## tetragonal As4Cu3NiSr2 (space group P-4m2)
r2SCAN meta-GGA results
plasma energy: 4.43 eV
rms band velocity at the Fermi level: 5.43 ×10⁵ m/s
bulk resistivity × electron mean free path: 15.3 ×10⁻¹⁶ Ω m²
ħω_p,min: 2.63 eV
max. plasma freq.: 5.10 eV
ρλ along the most favorable axis: 12.0 ×10⁻¹⁶ Ω m²